Simulation summary

Crystal & Symmetry & Method & Energy separation to the next conduction band at the CBM [eV] & Closest approach in energy of the top valence band to the next lower band around the VBM [eV] & m$_h$* along the lightest direction [mₑ] & Effective hole mass m$_h$* along the direction of largest mass [mₑ] & Energy separation between the VBM and the opposite-spin valence band edge [eV] & Splitting between the top two valence bands at the VBM [eV] \\
\hline
SrSc2S4 & Pnma & r2SCAN & 0.47 & 0.08 & 0.39 & 2.35 & 0.00 & 0.17 \\
cubic La$_2$SrO$_4$ & Fd$\bar{3}$m & r2SCAN+rVV10 & 0.17 & 0.00 & 4.20 & 4.20 & 0.00 & 0.00 \\